DFT results

crystal; symmetry; method; gravimetric H2 uptake in the first step [%]
tetragonal Ti3Si2; No. 127; DFT-r2SCAN; 0.34
tetragonal Sc6Ni2Ru; No. 140; DFT-r2SCAN; 0.83